Calculated properties

We ran HLE16 on a sheet of HfZrTiS6 (space group Cm) (2 layers) and found that its VBM depth below vacuum is 7.93 eV.
When the (100) surface of SrAgVTe3 (space group P21/m) (7.6 Å film) is calculated with PET-OMat-S (machine-learned potential), the E_surf is 0.38 J/m2.